monoclinic ordered Bi2Te0.5Se2.5 (Cm) was studied in HSE06+D3(BJ) (remark: doubtful: it includes the strain energy of another functional's geometry), where its energy relative to the composition-weighted average of Bi2Te3 and Bi2Se3 in their R-3m forms equals -0.394 meV/atom.